DFT results

PBEsol predicts that WAgPtNi (space group No. 119) has a softest optical mode frequency at q = 0 (negative if unstable) of 107.1 cm⁻¹, a phonon resistivity ρph perpendicular to c at T = 300 K of 28.55 μΩ·cm, a phonon-limited resistivity along the c axis at 300 K of 92.25 μΩ·cm, an e-ph coupling constant of 0.433 and an electron MFP at 300 K of 3.462 nm.
r2SCAN predicts that MgCdTe2 (space group R3m) has a softest optical mode frequency at q = 0 (negative if unstable) of 33.19 cm⁻¹, a lattice thermal conductivity (κxx + κyy + κzz)/3 at 300 K of 6.491 W/(m·K), a lattice contribution to the thermal conductivity normal to the c axis at 300 K of 6.877 W/(m·K), a c-axis phonon thermal conductivity κph at T = 300 K of 5.720 W/(m·K) and an isotropic average of the lattice thermal conductivity tensor at 300 K in the absence of isotopic disorder of 6.664 W/(m·K).
EAM (force field) gives Fe2PtPd (space group No. 123) a softest optical mode frequency at q = 0 (negative if unstable) of 113.8 cm⁻¹.
PBEsol predicts that LiYPdGe (space group F-43m) has a softest optical mode frequency at q = 0 (negative if unstable) of 136.9 cm⁻¹ and a double refraction (ne − no) of 0.000.
PBEsol predicts that In2Ga2AlAs5 (space group No. 119) (-0.8% biaxial strain in the (001) plane) has a softest optical mode frequency at q = 0 (negative if unstable) of 45.13 cm⁻¹.
EAM (force field) predicts that W2Mo3 (space group No. 139) has a softest optical mode frequency at q = 0 (negative if unstable) of 105.2 cm⁻¹.
PBEsol predicts that HgZn4Te5 (space group No. 160) (at 1 GPa) has a softest optical mode frequency at q = 0 (negative if unstable) of 19.80 cm⁻¹.
r2SCAN gives karelianite (vanadium trioxide) (+1.6% uniaxial strain along [0001]) a softest optical mode frequency at q = 0 (negative if unstable) of 179.0 cm⁻¹.
r2SCAN predicts that Pt4AgTiCu4 (space group Pmmm) (-1.5% biaxial strain in the (100) plane) has a softest optical mode frequency at q = 0 (negative if unstable) of 44.74 cm⁻¹.
PET-MAD-S 1.6 (machine-learned potential) gives Ta2TiMoP4 (space group No. 156) a softest optical mode frequency at q = 0 (negative if unstable) of 99.42 cm⁻¹.
PET-OMat-S (machine-learned potential) gives InGa3N4 (space group No. 160) a softest optical mode frequency at q = 0 (negative if unstable) of 78.52 cm⁻¹.
r2SCAN predicts that Hf2V3Co (space group R-3m) (+2% uniaxial strain along [11-20]) has a softest optical mode frequency at q = 0 (negative if unstable) of 97.00 cm⁻¹.